Calculated properties

α-cristobalite SiO2(101) with 4.9 single silanols per nm², Mo atom (in Cl2H2MoNO; bonded to O, N and 2 Cl, and to O of the surface) of the adsorbed product of the step O-MoOCl3* + NH3 → O-MoOCl2(NH2)* + HCl (earlier: MoOCl4 binds at O-H and loses Cl as HCl), coverage 0.61 per nm² by PBEsol ΔSCF on r2SCAN+rVV10 geometries (remark: its lab check passed, but had no case like this; its calibration, in a metal, may not carry over; the product may have lower forms; less sure, as electrons probably drifted into a level that the hole pulls down; functionals disagree widely; less sure for a transition metal in a compound) -> Mo 3d5/2 XPS peak position on a binding-energy scale zeroed at the adsorbate-free surface's vacuum level and calibrated with one measured line 238.31 eV